crystal, space group, case, functional, Seebeck coefficient α for a doping density of 1e+18/cm³ at 300 K [uV/K], Seebeck coefficient α for a doping density of 1e+19/cm³ at 300 K [uV/K], Seebeck coefficient α for a doping density of 1e+20/cm³ at 300 K [uV/K], Seebeck coefficient α for a doping density of 1e+21/cm³ at 300 K [uV/K]
TiHfO4, Cmmm, hole-type charge carriers, HSE06 + SOC, 578, 380, 190, 55